Calculated properties

Y6In2C (Fm-3m), (111) surface, 5.6 Å film by PBEsol → calculated VBM–CBM gap 0.00 eV
Ca3Ga4Al2 (C2/m), neutral Ca vacancy (12-fold site), 27-atom cell, from the pure elements by r2SCAN → defect formation enthalpy ΔH<sub>f</sub> 2.72 eV
TiTaSn (I4/mmm) by HSE06 → calculated VBM–CBM gap 0.00 eV
orthorhombic Na<sub>2</sub>NiO<sub>2</sub> (sodium nickel oxide) (Cmc2<sub>1</sub>, no. 36), Ga atom occupying a Ni lattice site (Ga<sub>Ni</sub>), site fraction 1/6 by PBEsol (remark: doubtful) → total spin magnetic moment of the cell 0.237 Bohr magnetons, largest single-site spin moment (m<sub>max</sub>) 0.227 Bohr magnetons